Computed values

| crystal | space group | case | theory | remark | result |
|---|---|---|---|---|---|
| HfZrO4 | P-1 | Sr on Zr's site, an ordered alloy | HSE | the host's gap may be too narrow | transition level above valence band (+1/0) 0.83 eV; transition level below conduction band (+1/0) 4.61 eV; transition level above valence band (0/-2) 1.27 eV; transition level below conduction band (0/-2) 4.18 eV |
| beta-Si3N4 | - | (H_i + O_N) complex, N site in a shell of 3 Si, mean radius 1.73 Å, charge states +2 and +1 with net moments of 0 μB and 1 μB respectively | DD-r2SCAN | one charge is never the lowest (negative U); the pair isn't bound at some charges | transition level above valence band (+2/+1) 4.54 eV; transition level below conduction band (+2/+1) 2.41 eV |
| α-Al2O3 | - | Pt_Al, net magnetization 1 μB (q = -2), 0 μB (q = -3) | r²SCAN | one charge is never the lowest (negative U); this method missed its lab check | transition level above valence band (-2/-3) 5.24 eV; transition level below conduction band (-2/-3) 1.91 eV |
| free-standing 2H-MoSe2 monolayer with Bi at the Mo site | - | - | dielectric-dependent range-separated hybrid r2SCAN | the defect holds the carrier little better than the perfect sheet does; a charge is only barely stable; such values missed their lab check | transition level above valence band (-1/-2) 2.31 eV; transition level below conduction band (-1/-2) 0.13 eV; transition level relative to the vacuum level (-1/-2) -3.68 eV |
| CuAu-type In0.5Ga0.5As | - | Ir_Ga, ordered alloy, ground-state structure in each charge state | HSE | not checked against measurements | transition level above valence band (+2/+1) 0.12 eV; pressure coefficient of the transition level's height above the valence band (+2/+1) -20 meV/GPa; pressure coefficient of the transition level's depth below the conduction band (+2/+1) 124 meV/GPa |
| luzonite Ga0.75Al0.25As | - | I_As, chemically ordered alloy | HSE | - | transition level above valence band (+2/0) 1.44 eV; transition level below conduction band (+2/0) 0.23 eV |
| 4H-SiC | P63mc | (Mg_Si + C_Si) complex, one Si(h) and one Si(k) site, total magnetic moment 2 μB in charge state 0 and 1 μB in charge state -1, metastable configuration for charge -1 | HSE | the spin is unsure | transition level above valence band (0/-1) 0.74 eV; transition level below conduction band (0/-1) 2.40 eV |
| an adatom of Ni on free-standing monolayer WS2 (2H) under 2% biaxial compression | - | - | rev-vdW-DF2 | such values missed their lab check | transition level above valence band (+1/0) -0.28 eV; transition level below conduction band (+1/0) 2.15 eV; transition level relative to the vacuum level (+1/0) -6.12 eV; transition level above valence band (0/-1) 2.16 eV; transition level below conduction band (0/-1) -0.28 eV; transition level relative to the vacuum level (0/-1) -3.69 eV |